First-principles data

## L12 ScGa3 in Pm-3m
DFT-PBE results
crystal density: 6.012 g/cm^3
avg. NN distance r_NN: 2.917 Å
length of lattice vector a: 4.125 Å
mean bond length between the Ga site and its 12 nearest neighbours: 2.917 Å
measured: a = 4.095 Å (AuCu3 type)